Computed values

## Ag2Pd [C2/m]
r²SCAN results
E_f: -0.07 eV/atom

## BiCuIn4Se8 [R3m]
r²SCAN+rVV10 results
E_f: -0.56 eV/atom

## Ag2In3Sn4 [C2/m]
r²SCAN results
E_f: 0.07 eV/atom

## AlNi2Zr5 [I4/mmm]
r²SCAN results
E_f: -0.28 eV/atom